Calculated properties

## Co2Ni4Zr, (101) film, approximately 11 Å thick, indexed in the ordered unit cell, with Pt on the outermost Ni sites
GGA-PBEsol results
E_vac − EF: 5.3 eV